Calculated properties

With GFN1-xTB (tight binding), we obtain for tetragonal Al$_5$As$_4$Sb (No. 82) a cell volume per atom of 22.3 Å^3/atom. With r²SCAN, we obtain for tetragonal AuPt$_2$ (No. 139) a ρ of 20.33 g/cm^3, a nearest-neighbor distance averaged over all atoms of 2.786 Å, a lattice constant a of 2.807 Å, a cell parameter along the c axis of 12.18 Å and a mean distance between the platinum site and the 12 closest atoms of 2.818 Å. With r2SCAN+rVV10, we obtain for orthorhombic MoW$_3$ (No. 65) a density of electronic states g(E) within roughly 0.2 eV on either side of the Fermi level of 0.441 states/eV per atom and a Fermi velocity averaged over the Fermi surface of 7.789 10⁵ m/s. Calculations on orthorhombic SnZrO$_4$ (No. 65) with HSE06 (remark: doubtful: it includes the strain energy of another functional's geometry) yield a ΔH$_f$ of -2.61 eV/atom.